Computed values

Calculations on tetragonal AlB2N3 (No. 119) (+1.6% biaxial strain in the (001) plane) with PBE+D3(BJ) yield an electron effective mass m* of 0.39 m₀. In experiments on AlAs (F-43m) at ambient pressure, the electron mass is 0.35 m_e (density-of-states, approximate). With r²SCAN, we obtain for zinc-blende aluminum arsenide (at 4 GPa) an electron effective mass m* of 0.30 m₀. Calculations on trigonal AlGa2N3 (No. 156) (+3% biaxial strain in the (0001) plane, other dimensions held) with r²SCAN yield an electron effective mass m* of 0.19 m₀. With r²SCAN, we obtain for defect chalcopyrite CdAl2Se4 (I-4) an electron effective mass m* of 0.21 m₀. Calculations on wurtzite Si0.5Ge0.5 with GLLB-SC yield an electron effective mass m* of 0.28 m₀. Calculations on orthorhombic HInO2 (No. 31) with GGA-PBE yield an electron effective mass m* of 0.24 m₀. Calculations on fluorite-type barium chloride (at 2 GPa) with GGA-PBEsol yield an electron effective mass m* of 0.85 m₀. Calculations on antifluorite Na2S (Fm-3m) with GGA-PBEsol yield an electron effective mass m* of 0.28 m₀. Calculations on rhombohedral ordered In0.5Al0.5N (No. 166) with GGA-PBEsol (remark: doubtful) yield an electron effective mass m* of 0.19 m₀. With r²SCAN, we obtain for nitratine (sodium nitrate) (No. 167) (at 7.5 GPa) (remark: doubtful) an electron effective mass m* of 2.92 m₀. With GGA-PBEsol, we obtain for pyrite iron(II) disulfide (at 10 GPa) (remark: doubtful: the gap is so narrow that the bands may be inverted) an electron effective mass m* of 0.32 m₀. With GGA-PBEsol, we obtain for half-Heusler HfPdSn an electron effective mass m* of 0.49 m₀. Calculations on tetragonal B2NP (No. 122) (+1.5% biaxial strain in the (110) plane, other dimensions held) with GFN1-xTB (tight binding) yield an electron effective mass m* of 0.71 m₀. With r²SCAN+D4, we obtain for K7NaS4 (P-43m) an electron effective mass m* of 0.37 m₀. With SCAN, we obtain for trigonal zinc silicon nitride (No. 156) an electron effective mass m* of 0.26 m₀. In the lab, unstrained ZnS (cubic, F-43m) shows an electron mass of 0.34 m_e. Calculations on zinc-blende ZnS (F-43m) (+3% uniaxial strain along [001], other dimensions held) with TASK yield an electron effective mass m* of 0.24 m₀.